Simulation summary

LAK on r2SCAN geometries gives an O atom (bonded to 3 Ga; 2.94 Å from the defect) at an O vacancy (charge 0; the missing O was bonded to 2 Ga and 1 Zn; nearest metals Ga at 1.4 Å, Zn at 1.8 Å, Ga at 2.1 Å, Ga at 3.3 Å and Zn at 3.3 Å) in amorphous Ga-Zn-O with Ga:Zn = 1:1 (remark: such values missed their lab check; a learned potential made the glass) a C_Q(¹⁷O) of 5.48 MHz.